Relaxed structures from a DFT study of interstitial Cr in In3AlAs4 (P-43m)

They can include metastable forms and reference structures, such as a clean host or a free molecule. Learned potentials proposed many of the starting structures, and made any amorphous part.

A periodic cell (Al6As24CrIn18, charge +1, atomic moments summing to 3.9 μB), relaxed in r2SCAN+rVV10 with forces of up to 0.16 eV/Å left:
49
Lattice="-5.9727 -5.9727 5.9727 -5.9727 5.9727 5.9727 -5.9727 0 -11.9455" pbc="T T T"
As -7.395 -1.419 -10.51
As -7.424 1.407 -7.392
In -8.952 -2.987 -6.06
Al -5.959 0.01 -5.979
In -8.97 2.985 -5.984
As -10.527 1.44 -4.554
As -10.505 -4.527 -4.533
As -7.402 -1.442 -4.535
As -4.548 1.407 -4.514
In -12.039 -2.985 -2.987
Cr -8.959 -2.989 -2.978
In -2.962 -0.004 -2.972
In -8.958 0.08 -2.985
In -11.951 2.987 -2.993
As -13.368 1.407 -1.459
As -10.516 -1.439 -1.436
As -4.519 -1.42 -1.412
As -7.387 1.441 -1.42
As -10.528 4.52 -1.414
Al -11.957 0.012 0.009
Al -5.969 -0.001 0.002
Al -0.007 -0.001 -0.008
In -8.945 2.99 0.006
In -8.961 -2.996 0.079
As -13.36 -1.456 1.41
As -7.39 -1.425 1.44
As -10.489 1.411 1.417
As -4.549 1.435 1.43
As -7.399 4.551 1.428
In -11.936 -2.983 2.993
In -5.971 -2.995 2.985
In -14.935 -0.088 2.977
In -8.945 -0.003 2.995
In -2.997 -0.001 2.972
In -11.852 2.985 2.987
In -5.973 2.993 2.986
As -10.518 -1.417 4.536
As -4.555 -1.42 4.528
As -13.384 1.434 4.522
As -7.394 1.433 4.54
As -7.4 -4.53 4.551
In -8.976 -2.987 5.967
Al -11.936 -0.001 5.98
Al -5.975 -0.001 5.971
In -8.938 2.987 5.977
As -7.426 -1.418 7.386
As -10.515 1.444 7.391
In -8.984 -0.002 8.945
As -10.517 -1.423 10.517
